{"formula": "Mg3Zn4O7", "sg": "R3m", "case": "neutral Zn vacancy (site 1 of 4), 42-atom cell", "xc": "r2SCAN+D4", "net spin moment of the cell [μB]": 1.994, "largest spin moment on one atom [μB]": 0.364}
{"formula": "Ti2NiMnO6", "sg": "R3, #146", "case": "neutral Mn-on-Ni antisite, 40-atom simulation cell", "xc": "DFT-PBE", "net spin moment of the cell [μB]": 8.998, "largest spin moment on one atom [μB]": 4.258}
{"formula": "BiSbSe3", "case": "Zr substituting for Bi in a sheet, 1/7 substitution", "xc": "DFT-PBEsol", "remark": "doubtful", "net spin moment of the cell [μB]": 0.465, "largest spin moment on one atom [μB]": 0.072}
{"formula": "Ga4As3P", "sg": "P-43m, #215", "case": "neutral Ga-on-P antisite, 32-atom simulation cell", "xc": "PW91", "remark": "doubtful: the moment doesn't fit the electron count, so bands are partly filled on this k-mesh", "net spin moment of the cell [μB]": 0.889, "largest spin moment on one atom [μB]": 0.089}
{"formula": "Ga3InCu4O8", "sg": "C2/m, #12", "case": "neutral Cu-on-Ga antisite (site 1 of 2), 32-atom simulation cell", "xc": "DFT (LDA)", "remark": "doubtful: the moment doesn't fit the electron count, so bands are partly filled on this k-mesh", "net spin moment of the cell [μB]": 1.528, "largest spin moment on one atom [μB]": 0.643}
{"formula": "MnTi3O8", "sg": "P63mc, #186", "case": "Ta substituting for Ti, 1/6 substitution", "xc": "DFT-PBE", "net spin moment of the cell [μB]": 7, "largest spin moment on one atom [μB]": 3.553}
{"formula": "Ga2InAlS6", "sg": "R3, #146", "case": "Ge substituting for Ga (site 1 of 2), 1/6 substitution", "xc": "DFT-HSE06", "remark": "doubtful", "net spin moment of the cell [μB]": 0.500, "largest spin moment on one atom [μB]": 0.110}
{"formula": "GeSi11", "sg": "Cm", "case": "neutral Si vacancy (site 11 of 11), 36-atom cell", "xc": "HSE03", "remark": "doubtful", "net spin moment of the cell [μB]": 2, "largest spin moment on one atom [μB]": 0.200}